First-principles data

Compound & Case & Theory & Remark & Result \\
\hline
clean Si(001)-(2×1) with one P atom in the nearest equivalent top-layer site not bonded to the reaction site & reaction SiH4(g) → SiH3* + H* (dissociative adsorption) at the two atoms of one dimer (bare Si and bare Si), surface supercell of 2.36 nm² & r²SCAN+rVV10 & this method missed its lab check on barriers & energy barrier measured from the adsorbed state 0.22 eV; apparent activation energy (TS relative to the separated reactants) -0.13 eV; barrier for the reverse reaction 2.19 eV; energetic span of the reaction path (largest rise from any state to a later one) 0.22 eV \\
non-crystalline In–Ga–Zn oxide with [In]:[Ga]:[Zn] = 1:2:1 & Zn atom (bonded to 4 O; to 5 O without the defect; 1.99 Å from the defect) at an O vacancy holding two H (charge +2; as one H on metal and a hydroxyl; the missing O was bonded to 2 In, 1 Ga and 1 Zn; nearest metals Zn at 2.0 Å, Ga at 2.1 Å, In at 2.5 Å, In at 2.9 Å and Ga at 3.2 Å) & r²SCAN & not checked against measurements; a learned potential made the glass; without the cell's charged background, about 0.2 eV higher per unit of positive charge; with the core hole its sign may differ & initial-state Zn 1s binding energy relative to the average for zinc in the defect-free film 0.02 eV; defect-induced initial-state shift in the Zn 1s binding energy of the same atom -0.18 eV \\